Computed values

Task: estimate the rVV10 result for PbCa2Br6 (C2/m) ((001) in-plane biaxial strain of +1.2%).
Answer: lowest optical phonon at the zone centre (negative if imaginary) 14.01 cm⁻¹

Q: What does HSE06 give for IrMo3 (Pm-3n) (+2% strain along [111], no Poisson relaxation)?
A: The lowest optical phonon at the zone centre (negative if imaginary) is 67.38 cm⁻¹.